{"compound": "IrSi thermal ALD (substrate: Si-terminated IrSi(011), axes: b < a < c, first pulse: Ir(Me-amd)(CO)2, second pulse: SiH4)", "system": "doses: 10 Pa for 2 s then 100 Pa for 10 s, with 5 s purges, Me-amd: N,N'-dimethylacetamidinate", "method": "a mean-field microkinetic model on rev-vdW-DF2 (worse than guessing on published processes)", "remark": "this model missed its lab check; growth from the precursor alone may be false; the precursor already loosens a ligand as it lands; the model has no sink for the precursor's carbon, so any that stays limits growth; no growth of IrSi, with solid Si3N4 favoured; that may be false, as this functional puts deposition too far uphill", "net Ir deposition per ALD cycle at 100 °C [atoms/nm²]": 0.00, "net Si deposition per ALD cycle at 100 °C [atoms/nm²]": 0.00}
{"compound": "thermal ALD of Ir on Ir(111) from Ir(CH2CHCH2)3, then NH3", "system": "doses: 10 Pa for 2 s then 100 Pa for 10 s, with 5 s purges", "method": "a mean-field microkinetic model on r2SCAN+rVV10//rev-vdW-DF2 (worse than guessing on published processes)", "remark": "this model missed its lab check; the precursor already loosens a ligand as it lands; the model has no sink for the precursor's carbon, so any that stays limits growth; unlimited, CVD-like growth from an endless supply of gas, with solid C favoured", "net Ir deposition per ALD cycle at 300 °C [atoms/nm²]": 0.45, "net Ir deposition per ALD cycle at 400 °C [atoms/nm²]": 3.7}